Computed values

rev-vdW-DF2 predicts that the band of the Hf-O stretch of OH bonded to Hf (mixed with the bend of OH bonded to Hf; the 3rd highest in wavenumber of 3 such; 2 modes per cell) at the reacting site before the step Hf-O-H* + InMe3 → Hf-O-InMe2* + CH4 (earlier: HfCl4 binds at O-H and loses Cl as HCl, then H2O replaces the grafted group's Cl with OH, releasing HCl (three times)) on α-cristobalite SiO2(101) with 4.9 single silanols per nm² (1.6 nm² cell) (remark: not checked against measurements) has an infrared band strength per cell for out-of-plane polarisation of 6.2 km/mol.